Calculated properties

amorphous HfO2/amorphous SiO2 heterostructure, Hf atom (bonded to 1 H at 1.90 Å and 6 O at 1.98 to 2.50 Å; bonded to the added H; 3.5 Å into the amorphous HfO2 from the interface) at interstitial H (charge -1; 2.9 Å into the amorphous HfO2 from the interface) in a stack by HSE06 (remark: one small model of the interface; includes a wider rearrangement of the stack) => intrinsic-atomic-orbital (IAO) charge of Hf (ground state) 1.45 e